monoclinic Y5Pt4 [C2/m] by optB86b-vdW → near-Fermi-level density of states (DOS, window half-width ≈ 0.4 eV) 0.727 states/eV per atom
Li3SrNb4O12 [Im-3] by AM05 → near-Fermi-level density of states (DOS, window half-width ≈ 0.4 eV) 0.146 states/eV per atom
trigonal Sc5Sb3S [P-31m], Cl_{S} defect, 1 in 6 by r2SCAN meta-GGA → near-Fermi-level density of states (DOS, window half-width ≈ 0.4 eV) 0.677 states/eV per atom
tetragonal Ta3B2 [P4/mbm], Te_{B} defect, 1 in 12 by HSE06 hybrid DFT → near-Fermi-level density of states (DOS, window half-width ≈ 0.4 eV) 0.205 states/eV per atom
hexagonal Ti3Se4 [P63/m], N_{Se} defect (6-fold site), 1 in 16 by GFN1-xTB (tight binding) (remark: doubtful: the average over energy may be far from the value at the Fermi level itself, and can even change the other way) → near-Fermi-level density of states (DOS, window half-width ≈ 0.4 eV) 2.598 states/eV per atom
3R-lithium titanium disulfide, Va_{Ti} (q = 0) defect, 52-atom cell by r2SCAN+rVV10 → near-Fermi-level density of states (DOS, window half-width ≈ 0.4 eV) 0.433 states/eV per atom
LaPdNi4 [Cmmm], neutral Ni vacancy (11-fold site), 36-atom cell by r2SCAN meta-GGA → near-Fermi-level density of states (DOS, window half-width ≈ 0.4 eV) 0.893 states/eV per atom, electron spin polarization in an energy window around EF -56.84 %, total spin magnetic moment of the cell 9.754 μB, maximum atom-resolved spin moment 0.567 μB
triclinic Zr2Ti4MoN7 [P-1], Va_{N} (q = 0) defect (next to 2 Mo and 4 Ti), 42-atom cell by r2SCAN meta-GGA → near-Fermi-level density of states (DOS, window half-width ≈ 0.4 eV) 0.349 states/eV per atom
tetragonal TaNbCu3Al3 [P4mm] by r2SCAN+SOC → near-Fermi-level density of states (DOS, window half-width ≈ 0.4 eV) 0.516 states/eV per atom
trigonal Nb2MoSe2Te4 [P3m1] by HSE06 hybrid DFT → near-Fermi-level density of states (DOS, window half-width ≈ 0.4 eV) 0.478 states/eV per atom
tetragonal Ca2ZnGa3Al4 [P-4m2], Ga_{i} (q = 0) defect, 30-atom cell by DFT-LDA → near-Fermi-level density of states (DOS, window half-width ≈ 0.4 eV) 0.294 states/eV per atom
Pt4SSe4Te3 [P1] by HSE06 hybrid DFT → near-Fermi-level density of states (DOS, window half-width ≈ 0.4 eV) 0.207 states/eV per atom
tetragonal Ta7Mo [P4/mmm], W_{Mo} defect, 1 in 4 by HSE06 hybrid DFT → near-Fermi-level density of states (DOS, window half-width ≈ 0.4 eV) 0.978 states/eV per atom
cubic Ba2CoPtO6 [Fm-3m], Cd_{Co} defect, 1 in 4 by GGA-PBEsol (remark: not the ground state) → near-Fermi-level density of states (DOS, window half-width ≈ 0.4 eV) 0.629 states/eV per atom, electron spin polarization in an energy window around EF -56.42 %, total spin magnetic moment of the cell 16.98 μB, maximum atom-resolved spin moment 2.764 μB
MgLa2Al7 [P-4m2], Cd substituting for Al (site 1 of 5), 1 in 28 by SOGGA → near-Fermi-level density of states (DOS, window half-width ≈ 0.4 eV) 0.445 states/eV per atom
rhombohedral Ti2V3Ir [R-3m] by r2SCAN+SOC → near-Fermi-level density of states (DOS, window half-width ≈ 0.4 eV) 0.662 states/eV per atom